Calculated properties

hybrid DFT (HSE06) gives HgS₂Sr (Pnnm) a calculated E_gap of 3.5 eV.